Relaxed structures from a DFT study of a Ga vacancy near the interface of Al2SiO5 on GaN(0001)

They can include metastable forms and reference structures, such as a clean host or a free molecule. Learned potentials proposed many of the starting structures, and made any amorphous part.

A periodic cell (Al30Ga74H4N75O76Si15, charge +1), relaxed in r2SCAN:
274
Lattice="11.4785 0 0 -0.4415 11.47 0 0.5053 -0.5656 23.5528" pbc="T T T"
N 3.623 0.898 0.041
N 11.213 4.72 0.005
N 4.986 6.247 -0.001
N 7.269 8.58 0.045
N 0.51 1.651 0.1
N 2.713 3.925 0.131
N 8.098 5.536 0.089
N 10.309 7.833 0.082
N 1.022 10.121 0.072
N 9.426 10.861 0.099
Ga 8.494 0.713 0.49
Ga 5.422 1.468 0.49
Ga 3.66 7.51 0.535
Ga 7.599 3.716 0.554
Ga 4.521 4.486 0.61
Ga 9.894 5.995 0.625
Ga 6.712 6.805 0.627
Ga 5.882 9.811 0.55
Ga 2.858 10.53 0.592
Ga 2.294 2.148 0.73
Ga 10.724 2.984 0.683
Ga 1.449 5.269 0.672
Ga 0.613 8.312 0.673
Ga 8.961 9.071 0.729
Ga -0.293 11.375 0.759
N 8.521 0.678 2.479
N 5.453 1.41 2.475
N 7.625 3.722 2.529
N 3.634 7.525 2.539
N 5.884 9.854 2.518
N 4.497 4.452 2.609
N 1.461 5.242 2.647
N 9.838 6.035 2.585
N 6.728 6.787 2.593
N 0.59 8.318 2.611
N 2.807 10.585 2.566
N 2.389 2.109 2.683
N 10.751 2.955 2.652
N 8.977 9.104 2.651
N -0.29 11.402 2.695
Ga 6.775 0.152 3.153
Ga 8.945 2.453 3.18
Ga 5.857 3.196 3.156
Ga 11.147 4.768 3.236
Ga 8.055 5.511 3.187
Ga 4.95 6.25 3.181
Ga 1.908 7.036 3.245
Ga 10.295 7.814 3.239
Ga 7.185 8.571 3.201
Ga 4.126 9.293 3.16
Ga 1.048 10.104 3.235
Ga 9.395 10.902 3.237
Ga 3.758 0.845 3.28
Ga 0.629 1.716 3.322
Ga 2.749 3.906 3.26
N 6.771 0.148 5.112
N 8.951 2.468 5.138
N 5.787 3.156 5.114
N 8.019 5.507 5.144
N 4.894 6.203 5.146
N 4.114 9.301 5.124
N 11.092 4.811 5.174
N 1.868 7.037 5.191
N 10.287 7.86 5.184
N 7.186 8.568 5.155
N 1.063 10.171 5.181
N 9.45 10.95 5.186
N 2.54 3.754 5.337
N 0.762 1.904 5.364
Ga 5.31 1.336 5.665
Ga 2.862 10.658 5.742
Ga 8.505 0.7 5.799
Ga 10.675 3.058 5.827
Ga 7.571 3.711 5.763
Ga 4.46 4.403 5.798
Ga 1.352 5.278 5.839
Ga 9.773 6.079 5.786
Ga 6.678 6.773 5.765
Ga 3.64 7.539 5.804
Ga 0.58 8.366 5.828
Ga 8.951 9.132 5.794
Ga 5.862 9.841 5.771
Ga 0.197 -0.036 5.86
N 2.152 2.352 5.882
N 2.18 2.322 7.487
N 5.327 1.473 7.631
N 8.466 0.712 7.74
N 7.554 3.749 7.709
N 4.458 4.525 7.724
N 9.786 6.08 7.723
N 6.669 6.814 7.711
N 3.619 7.589 7.741
N 8.911 9.126 7.741
N 5.81 9.882 7.72
N 2.733 10.66 7.711
N 11.551 -0.054 7.794
N 10.628 3.036 7.754
N 1.372 5.338 7.764
N 0.548 8.402 7.773
Ga 6.673 0.214 8.308
Ga 3.581 0.981 8.278
Ga 0.453 1.755 8.342
Ga 5.78 3.252 8.331
Ga 2.691 4.068 8.341
Ga 8.012 5.553 8.309
Ga 8.881 2.498 8.384
Ga 11.095 4.811 8.386
Ga 4.915 6.303 8.4
Ga 1.863 7.108 8.401
Ga 10.251 7.86 8.365
Ga 7.135 8.597 8.352
Ga 4.054 9.361 8.4
Ga 9.32 10.895 8.421
Ga 0.98 10.177 8.452
N 6.665 0.255 10.234
N 8.04 5.569 10.231
N 3.581 0.969 10.265
N 0.476 1.732 10.302
N 8.911 2.513 10.336
N 5.778 3.286 10.275
N 2.698 4.024 10.309
N 11.129 4.788 10.32
N 1.868 7.086 10.324
N 10.28 7.842 10.297
N 7.113 8.591 10.288
N 4.903 6.283 10.353
N 4.035 9.335 10.352
N 9.277 10.884 10.392
N 0.953 10.203 10.458
Ga 5.353 1.493 10.892
Ga 2.249 2.235 10.863
Ga 7.557 3.817 10.851
Ga 9.792 6.074 10.865
Ga 6.686 6.802 10.888
Ga 0.552 8.356 10.944
Ga 5.812 9.91 10.879
Ga 11.458 -0.031 11.019
Ga 8.396 0.733 10.952
Ga 10.664 3.033 10.971
Ga 4.463 4.526 11.019
Ga 1.399 5.331 10.953
Ga 8.878 9.044 11.001
Ga 3.609 7.558 11.111
Ga 2.782 10.639 11.069
H 8.994 8.674 12.476
O 5.997 10.364 12.588
O 2.214 2.09 12.718
O 7.528 3.845 12.697
O 9.766 5.69 12.702
O 6.824 6.431 12.668
O 0.931 8.21 12.744
O 8.316 1.094 12.819
O 5.417 1.829 12.757
O 3.279 10.537 12.836
O 11.065 0.397 12.87
O 11.09 3.172 12.869
O 4.124 4.184 12.888
O 1.17 5.472 12.853
O 3.545 7.117 12.887
Al 7.075 2.267 13.399
Al 0.595 1.787 13.506
Al 11.121 4.849 13.484
Al 8.164 5.441 13.51
Al 3.842 2.255 13.585
Al 2.142 6.667 13.796
Al 9.482 0.19 13.867
O 8.12 10.099 14.002
Si 6.434 10.093 14.08
Si 0.535 8.843 14.179
Al 6.334 7.065 14.274
Si 4.269 4.776 14.429
O 1.331 10.224 14.421
Si 2.861 10.83 14.357
O 10.477 8.924 14.468
O 8.108 7.05 14.615
O 5.91 8.669 14.608
O 3.439 0.927 14.651
O 5.557 5.605 14.823
Al 8.823 8.646 14.849
O 8.747 4.482 14.869
O 6.466 -0.264 15.144
O 7.087 2.413 15.07
O 4.089 3.265 15.113
O 2.946 5.527 15.089
O 1.134 7.555 15.073
O 0.773 1.718 15.177
O 11.187 5.25 15.26
O 9.713 0.758 15.446
O 3.548 10.294 15.813
Si 9.755 4.754 16.025
Al 0.092 6.757 16.438
O 8.621 9.237 16.423
Al 5.611 -0.369 16.639
Al 1.061 0.815 16.561
Si 6.672 2.442 16.573
Al 3.621 2.397 16.727
O 5.305 1.523 16.837
O 10.102 3.362 16.841
O 1.776 3.512 16.939
O 0.757 10.566 16.865
Al 9.496 1.366 16.997
Al 2.783 5.046 16.962
O 9.69 6.109 16.955
O 6.609 3.891 17.229
O 2.685 0.974 17.292
O 1.466 6.184 17.413
O 11.151 8.147 17.415
Al 2.655 10.632 17.374
O 7.781 1.612 17.522
Al 0.24 3.241 17.678
O 4.007 3.879 17.74
O 3.897 6.608 17.696
O 6.712 6.777 17.751
Si 8.149 9.702 17.84
O 6.535 10.131 17.761
O 11.309 1.389 17.868
Si 0.392 9.422 17.976
O 9.374 -0.28 18.235
Al 8.437 6.731 18.235
O 2.028 9.051 18.19
O 4.211 10.791 18.2
Si 5.32 6.887 18.536
Al 2.414 7.32 18.452
Al 5.556 4.066 18.599
O 8.447 8.443 18.832
O 11.328 4.101 19.136
Al 5.441 10.054 19.212
O 11.262 10.204 19.218
Al 10.76 0.155 19.253
O 8.841 5.307 19.283
O 4.965 8.29 19.304
Al 7.555 1.722 19.385
O 9.179 2.539 19.464
O 5.376 5.568 19.563
O 6.208 2.805 19.651
Si 9.784 4.088 19.662
O 7.12 0.073 19.97
O 2.094 6.937 20.058
O 10.703 0.892 20.918
O 5.372 10.011 21.082
O 1.768 -0.383 21.335
O 1.431 2.551 21.346
O 10.161 3.811 21.295
O 2.355 4.7 21.346
O 9.422 7.27 21.309
O 8.067 9.827 21.346
O 7.686 1.968 21.361
O 4.631 2.594 21.447
O 6.376 7.468 21.354
O 2.946 9.025 21.385
Al 9.461 2.14 21.538
Si 6.262 2.92 21.52
O 6.719 4.463 21.514
Al 5.68 5.849 21.506
O 0.336 6.013 21.506
Si 2.428 6.332 21.509
O 4.064 6.661 21.53
Al 4.631 8.415 21.514
O 0.254 8.637 21.474
Si 6.785 10.78 21.471
Al 0.49 4.213 21.611
Al 7.959 8.108 21.688
Al 0.845 0.973 21.785
Al 3.069 3.176 21.827
Si 1.541 9.579 21.84
Si 10.903 7.3 21.876
H 4.063 0.342 22.573
H 8.566 4.986 22.621
H 9.962 10.214 22.633
N 7.216 -0.363 23.252
N 9.507 1.925 23.446
N 6.339 2.675 23.445
N 2.338 6.494 23.405
N 4.661 8.713 23.497

A periodic cell (Al30Ga74H4N75O76Si15, charge +1), relaxed in r2SCAN:
274
Lattice="11.4785 0 0 -0.4415 11.47 0 0.5053 -0.5656 23.5528" pbc="T T T"
N 4.931 6.265 0.008
N 3.537 0.932 0.085
N 0.426 1.652 0.075
N 2.663 3.934 0.129
N 8.049 5.552 0.085
N 10.261 7.84 0.082
N 7.202 8.597 0.058
N 0.969 10.133 0.074
N 9.345 10.864 0.09
Ga 8.416 0.721 0.489
Ga 5.339 1.495 0.526
Ga 7.542 3.731 0.541
Ga 4.469 4.502 0.615
Ga 9.852 5.998 0.617
Ga 6.662 6.817 0.632
Ga 3.609 7.532 0.553
Ga 5.817 9.83 0.572
Ga 2.79 10.562 0.627
Ga 2.171 2.179 0.743
Ga 10.649 2.992 0.652
Ga 1.403 5.281 0.664
Ga 0.565 8.321 0.673
Ga 8.904 9.068 0.724
Ga -0.371 11.376 0.734
N 8.414 0.681 2.475
N 5.325 1.457 2.534
N 7.565 3.745 2.511
N 5.811 9.879 2.543
N 10.64 2.966 2.602
N 4.451 4.479 2.613
N 1.428 5.257 2.642
N 9.813 6.029 2.578
N 6.69 6.797 2.594
N 3.592 7.571 2.562
N 0.55 8.322 2.612
N 8.913 9.077 2.642
N 2.73 10.66 2.616
N 2.167 2.167 2.695
N 11.079 11.366 2.658
Ga 6.66 0.188 3.174
Ga 8.856 2.459 3.158
Ga 5.819 3.239 3.179
Ga 11.121 4.747 3.208
Ga 8.028 5.524 3.179
Ga 4.913 6.284 3.185
Ga 10.254 7.808 3.23
Ga 7.119 8.584 3.206
Ga 4.047 9.355 3.196
Ga 0.971 10.114 3.234
Ga 9.285 10.879 3.208
Ga 3.562 0.984 3.261
Ga 2.714 3.919 3.262
Ga 1.87 7.043 3.251
Ga 0.406 1.672 3.383
N 6.654 0.199 5.136
N 8.903 2.444 5.11
N 5.888 3.262 5.133
N 8.064 5.536 5.138
N 4.92 6.286 5.149
N 11.169 4.678 5.152
N 1.872 6.998 5.199
N 10.275 7.813 5.176
N 7.126 8.597 5.16
N 4.015 9.423 5.166
N 0.959 10.17 5.18
N 9.306 10.872 5.151
N 3.515 1.224 5.334
N 2.814 3.696 5.334
Ga 11.51 -0.021 5.741
Ga 10.727 2.843 5.68
Ga 8.441 0.684 5.778
Ga 5.415 1.532 5.818
Ga 7.645 3.753 5.772
Ga 4.575 4.493 5.817
Ga 1.437 5.176 5.822
Ga 9.844 6.007 5.768
Ga 6.708 6.799 5.772
Ga 3.63 7.589 5.808
Ga 0.556 8.338 5.821
Ga 8.912 9.078 5.789
Ga 5.804 9.878 5.8
N 2.498 2.278 5.865
Ga 2.691 10.708 5.852
N 2.459 2.256 7.48
N 10.76 2.961 7.644
N 11.606 -0.066 7.708
N 8.526 0.693 7.72
N 5.459 1.49 7.743
N 7.662 3.745 7.72
N 4.584 4.542 7.747
N 1.478 5.275 7.741
N 9.873 6.036 7.704
N 6.742 6.813 7.72
N 3.672 7.582 7.746
N 8.962 9.101 7.737
N 5.85 9.882 7.748
N 0.598 8.37 7.764
N 2.773 10.644 7.785
Ga 0.609 1.715 8.261
Ga 8.995 2.471 8.342
Ga 2.831 4.038 8.341
Ga 11.186 4.748 8.325
Ga 8.092 5.549 8.309
Ga 6.764 0.199 8.355
Ga 3.719 0.945 8.353
Ga 5.893 3.272 8.388
Ga 4.987 6.317 8.416
Ga 1.918 7.071 8.386
Ga 10.304 7.826 8.351
Ga 7.186 8.596 8.366
Ga 4.096 9.344 8.43
Ga 1.01 10.155 8.442
Ga 9.386 10.884 8.386
N 0.579 1.71 10.243
N 8.11 5.561 10.23
N 6.752 0.235 10.271
N 3.676 0.942 10.318
N 9.006 2.497 10.302
N 5.865 3.281 10.319
N 2.787 4.007 10.308
N 11.205 4.759 10.271
N 1.927 7.064 10.313
N 10.339 7.817 10.282
N 7.18 8.584 10.306
N 4.971 6.281 10.367
N 4.1 9.316 10.375
N 1.007 10.183 10.447
N 9.354 10.876 10.358
Ga 7.656 3.801 10.849
Ga 9.871 6.044 10.843
Ga 8.486 0.727 10.946
Ga 5.443 1.479 10.927
Ga 2.334 2.218 10.86
Ga 10.761 3.006 10.93
Ga 1.468 5.305 10.934
Ga 6.756 6.791 10.895
Ga 0.608 8.334 10.932
Ga 5.876 9.895 10.908
Ga 11.529 -0.04 10.995
Ga 4.543 4.522 11.042
Ga 8.956 9.038 10.987
Ga 3.665 7.542 11.119
Ga 2.84 10.614 11.083
H 9.105 8.72 12.47
O 6.007 10.365 12.615
O 2.269 2.081 12.713
O 7.614 3.827 12.692
O 9.825 5.67 12.685
O 6.865 6.401 12.674
O 0.962 8.2 12.738
O 11.119 0.389 12.848
O 8.382 1.09 12.813
O 5.481 1.824 12.784
O 11.153 3.157 12.835
O 1.215 5.457 12.836
O 4.173 4.174 12.901
O 3.582 7.099 12.893
O 3.304 10.487 12.852
Al 7.143 2.263 13.406
Al 0.651 1.776 13.49
Al 11.173 4.828 13.473
Al 8.224 5.433 13.497
Al 3.894 2.243 13.591
Al 2.171 6.656 13.79
Al 9.537 0.177 13.861
O 8.158 10.094 13.993
Si 6.471 10.084 14.096
Si 0.564 8.833 14.174
Al 6.38 7.043 14.282
Si 4.294 4.77 14.442
O 1.353 10.214 14.43
Si 2.886 10.811 14.363
O 10.508 8.918 14.476
O 3.479 0.909 14.642
O 8.16 7.04 14.603
O 5.966 8.65 14.616
O 5.577 5.603 14.84
Al 8.852 8.643 14.849
O 8.765 4.476 14.871
O 7.13 2.403 15.078
O 4.11 3.254 15.121
O 2.959 5.511 15.091
O 1.159 7.542 15.064
O 6.503 -0.279 15.166
O 0.806 1.721 15.162
O 11.203 5.244 15.25
O 9.751 0.748 15.444
O 3.567 10.283 15.823
Si 9.774 4.752 16.024
Al 0.099 6.76 16.424
O 8.61 9.232 16.417
Al 5.624 -0.38 16.646
Al 1.072 0.843 16.567
Si 6.69 2.441 16.574
Al 3.657 2.389 16.729
O 5.325 1.518 16.834
O 10.105 3.369 16.86
O 0.765 10.592 16.87
Al 9.498 1.346 16.995
O 1.748 3.521 16.969
Al 2.769 5.04 16.963
O 9.703 6.108 16.954
O 6.613 3.89 17.23
O 2.701 0.986 17.287
O 1.459 6.187 17.412
O 11.153 8.163 17.38
Al 2.658 10.639 17.373
O 7.79 1.61 17.53
Al 11.703 3.251 17.722
O 4.006 3.88 17.73
O 3.886 6.608 17.693
O 6.704 6.78 17.741
Si 8.141 9.697 17.834
O 6.528 10.126 17.765
O 11.304 1.392 17.88
Si 0.392 9.431 17.96
O 9.367 -0.285 18.227
Al 8.43 6.734 18.224
O 2.025 9.056 18.181
O 4.208 10.804 18.204
Al 2.407 7.324 18.448
Si 5.311 6.897 18.526
Al 5.55 4.08 18.593
O 8.444 8.442 18.828
O 11.302 4.098 19.188
Al 5.428 10.059 19.218
O 11.251 10.195 19.209
Al 10.749 0.144 19.25
O 8.816 5.317 19.282
O 4.954 8.3 19.287
Al 7.516 1.721 19.388
O 9.134 2.549 19.493
O 6.172 2.809 19.648
O 5.365 5.581 19.558
Si 9.743 4.096 19.683
O 7.073 0.069 19.967
O 2.054 6.941 20.049
O 10.662 0.892 20.906
O 5.315 10.022 21.09
O 1.732 -0.375 21.331
O 1.39 2.558 21.334
O 10.103 3.822 21.316
O 2.311 4.711 21.343
O 9.366 7.29 21.323
O 7.624 1.955 21.366
O 4.579 2.588 21.439
O 6.322 7.485 21.368
O 2.895 9.021 21.386
O 8.004 9.849 21.368
Al 9.405 2.141 21.526
Si 6.207 2.918 21.521
O 6.66 4.463 21.523
Al 5.634 5.861 21.507
O 0.286 6.028 21.497
Si 2.385 6.345 21.505
O 4.021 6.672 21.527
Al 4.58 8.43 21.538
O 0.203 8.651 21.478
Si 6.718 10.801 21.488
Al 0.444 4.224 21.589
Al 7.902 8.128 21.705
Al 0.8 0.98 21.769
Al 3.023 3.184 21.825
Si 1.496 9.588 21.841
Si 10.853 7.313 21.877
H 3.979 0.379 22.617
H 8.52 5.007 22.617
H 9.865 10.221 22.623
N 7.131 -0.344 23.272
N 9.435 1.927 23.43
N 2.292 6.507 23.404
N 6.278 2.685 23.45
N 11.675 4.162 23.543
N 4.593 8.741 23.521

A periodic cell (Al30Ga74H4N75O76Si15, charge +1), relaxed in r2SCAN:
274
Lattice="11.4785 0 0 -0.4415 11.47 0 0.5053 -0.5656 23.5528" pbc="T T T"
N 4.977 6.282 -0.001
N 7.258 8.601 0.016
N 0.986 10.127 0
N 0.496 1.663 0.059
N 2.707 3.951 0.096
N 8.087 5.554 0.073
N 10.295 7.846 0.051
N 9.4 10.872 0.059
Ga 8.489 0.733 0.479
Ga 5.412 1.491 0.463
Ga 7.592 3.734 0.544
Ga 3.65 7.549 0.526
Ga 5.878 9.843 0.517
Ga 2.816 10.549 0.487
Ga 10.712 3.005 0.641
Ga 4.519 4.508 0.573
Ga 1.431 5.293 0.625
Ga 9.89 6.004 0.602
Ga 6.714 6.831 0.609
Ga 0.593 8.332 0.647
Ga 2.269 2.177 0.701
Ga 8.95 9.084 0.705
Ga -0.314 11.378 0.702
N 5.437 1.436 2.44
N 2.722 10.598 2.428
N 8.521 0.704 2.459
N 7.618 3.738 2.517
N 4.529 4.503 2.546
N 5.884 9.907 2.482
N 10.732 2.985 2.585
N 1.445 5.297 2.575
N 9.832 6.037 2.564
N 6.732 6.817 2.576
N 3.639 7.602 2.575
N 0.563 8.324 2.587
N 8.956 9.105 2.628
N -0.324 11.377 2.619
N 2.352 2.156 2.654
Ga 6.779 0.204 3.147
Ga 3.701 0.837 3.112
Ga 5.847 3.216 3.135
Ga 4.093 9.427 3.073
Ga 8.952 2.478 3.169
Ga 2.767 3.987 3.205
Ga 11.158 4.771 3.207
Ga 8.052 5.526 3.175
Ga 4.957 6.296 3.155
Ga 1.892 7.066 3.219
Ga 10.271 7.813 3.223
Ga 7.161 8.605 3.181
Ga 1.01 10.11 3.204
Ga 9.377 10.903 3.216
Ga 0.567 1.696 3.275
N 4.112 0.227 4.952
N 4.125 10.088 4.959
N 6.895 0.231 5.108
N 8.949 2.502 5.129
N 5.816 3.175 5.105
N 2.781 4.169 5.091
N 8.024 5.526 5.139
N 4.965 6.3 5.128
N 7.121 8.612 5.143
N 0.384 1.648 5.163
N 11.131 4.777 5.156
N 1.833 7.088 5.178
N 10.234 7.818 5.176
N 0.924 10.095 5.17
N 9.379 10.873 5.165
Ga 8.581 0.729 5.807
Ga 5.488 1.376 5.767
Ga 10.719 3.002 5.812
Ga 7.591 3.733 5.766
Ga 4.506 4.437 5.782
Ga 1.4 5.222 5.81
Ga 9.795 6.029 5.784
Ga 6.715 6.819 5.78
Ga 0.496 8.332 5.85
Ga 8.909 9.102 5.797
Ga 5.906 9.979 5.777
Ga 11.559 -0.083 5.859
Ga 3.553 7.264 5.899
Ga 2.534 10.595 5.987
N 5.37 1.444 7.703
N 7.584 3.729 7.717
N 4.498 4.512 7.725
N 9.817 6.035 7.726
N 6.695 6.802 7.724
N 5.814 9.877 7.724
N 11.552 -0.106 7.818
N 8.506 0.695 7.755
N 10.686 2.986 7.755
N 1.423 5.285 7.75
N 3.631 7.56 7.755
N 0.544 8.36 7.798
N 8.913 9.095 7.751
N 2.704 10.599 7.863
N 2.29 2.197 8.005
Ga 8.04 5.528 8.319
Ga 6.722 0.203 8.353
Ga 3.635 0.929 8.428
Ga 0.506 1.696 8.407
Ga 8.93 2.482 8.393
Ga 5.808 3.235 8.364
Ga 2.738 4.002 8.388
Ga 11.14 4.761 8.383
Ga 4.957 6.262 8.429
Ga 1.848 7.058 8.429
Ga 10.245 7.819 8.384
Ga 7.142 8.584 8.369
Ga 4.075 9.333 8.438
Ga 9.336 10.865 8.452
Ga 0.939 10.13 8.551
N 8.058 5.546 10.241
N 6.704 0.225 10.268
N 8.93 2.493 10.348
N 5.798 3.258 10.308
N 11.155 4.756 10.327
N 1.882 7.056 10.345
N 10.289 7.811 10.317
N 7.128 8.569 10.303
N 3.639 0.896 10.408
N 0.469 1.683 10.388
N 2.732 4.018 10.377
N 4.929 6.258 10.37
N 4.063 9.29 10.38
N 9.293 10.849 10.427
N 0.958 10.162 10.537
Ga 2.271 2.202 10.869
Ga 7.579 3.794 10.864
Ga 9.814 6.036 10.873
Ga 6.709 6.78 10.904
Ga 5.835 9.884 10.909
Ga 8.428 0.714 10.981
Ga 5.398 1.461 10.955
Ga 10.68 3.006 11.002
Ga 1.421 5.295 10.989
Ga 0.559 8.312 10.984
Ga 8.889 9.014 11.028
Ga 11.464 -0.065 11.088
Ga 4.489 4.503 11.061
Ga 3.63 7.519 11.133
Ga 2.808 10.579 11.141
H 8.986 8.632 12.502
O 6.018 10.365 12.609
O 2.222 2.094 12.741
O 7.553 3.835 12.71
O 9.777 5.679 12.715
O 6.824 6.41 12.686
O 8.342 1.088 12.845
O 5.449 1.817 12.806
O 0.952 8.162 12.783
O 11.076 0.37 12.93
O 11.083 3.159 12.901
O 4.154 4.16 12.923
O 1.171 5.451 12.882
O 3.56 7.067 12.903
O 3.31 10.38 12.896
Al 7.103 2.263 13.421
Al 0.611 1.783 13.523
Al 11.122 4.832 13.509
Al 8.175 5.432 13.522
Al 3.851 2.237 13.605
Al 2.142 6.657 13.809
Al 9.494 0.183 13.905
O 8.13 10.091 14.031
Si 6.442 10.084 14.103
Si 0.541 8.819 14.207
Al 6.333 7.046 14.293
O 1.32 10.209 14.442
Si 2.868 10.778 14.383
Si 4.27 4.759 14.458
O 10.48 8.878 14.486
O 3.456 0.877 14.625
O 8.108 7.034 14.632
O 5.919 8.656 14.62
O 8.759 4.473 14.881
O 5.555 5.592 14.855
Al 8.823 8.629 14.868
O 7.109 2.405 15.09
O 4.074 3.244 15.141
O 2.945 5.514 15.111
O 1.152 7.545 15.108
O 6.464 -0.272 15.162
O 0.786 1.741 15.197
O 11.192 5.247 15.284
O 9.729 0.753 15.483
O 3.544 10.272 15.85
Si 9.757 4.756 16.043
O 8.623 9.221 16.444
Al 0.09 6.755 16.452
Al 1.052 0.821 16.571
Si 6.667 2.446 16.582
Al 5.6 -0.362 16.651
O 5.297 1.533 16.849
Al 3.61 2.415 16.765
O 10.103 3.371 16.871
O 0.748 10.575 16.877
Al 9.49 1.381 17.021
O 1.781 3.514 16.978
Al 2.779 5.055 16.974
O 9.686 6.117 16.963
O 6.611 3.903 17.222
O 2.681 0.979 17.297
O 1.46 6.184 17.433
O 11.148 8.146 17.425
Al 2.647 10.642 17.396
O 7.771 1.616 17.532
Al 0.242 3.245 17.707
O 3.892 6.63 17.688
O 6.705 6.8 17.733
O 4.01 3.902 17.756
O 6.526 10.136 17.764
O 11.309 1.396 17.888
Si 8.14 9.708 17.85
Si 0.38 9.427 17.981
O 9.36 -0.272 18.244
Al 8.427 6.746 18.23
O 2.017 9.065 18.203
O 4.203 10.814 18.218
Al 2.41 7.337 18.445
Si 5.315 6.913 18.52
Al 5.565 4.092 18.592
O 8.428 8.451 18.85
O 11.325 4.116 19.165
Al 5.437 10.075 19.215
O 11.235 10.201 19.217
Al 10.748 0.158 19.257
O 8.818 5.313 19.272
O 4.956 8.309 19.3
Al 7.548 1.737 19.383
O 9.175 2.548 19.448
O 5.382 5.595 19.549
O 6.209 2.833 19.644
Si 9.764 4.099 19.658
O 7.104 0.092 19.963
O 2.098 6.96 20.053
O 10.689 0.907 20.91
O 5.369 10.026 21.076
O 1.749 -0.371 21.278
O 7.678 1.987 21.343
O 1.427 2.564 21.302
O 10.13 3.828 21.289
O 2.351 4.715 21.314
O 9.408 7.268 21.284
O 6.372 7.487 21.329
O 8.063 9.849 21.326
O 4.622 2.598 21.422
O 0.236 8.639 21.412
O 2.941 9.053 21.35
Al 9.449 2.152 21.531
Si 6.25 2.933 21.506
O 6.695 4.483 21.51
Al 5.673 5.876 21.468
O 0.332 6.027 21.476
Si 2.42 6.344 21.498
O 4.06 6.673 21.517
Al 4.622 8.431 21.484
Si 6.78 10.8 21.46
Al 0.476 4.225 21.556
Al 7.956 8.127 21.656
Al 0.842 0.988 21.752
Al 3.061 3.19 21.796
Si 10.891 7.308 21.844
Si 1.517 9.587 21.779
H 4.062 0.413 22.526
H 8.559 5 22.605
H 9.912 10.225 22.593
N 7.209 -0.338 23.231
N 9.489 1.942 23.426
N 6.333 2.697 23.416
N 2.332 6.521 23.382
N 4.115 0.365 23.546
N 11.708 4.171 23.505
N 4.656 8.734 23.464
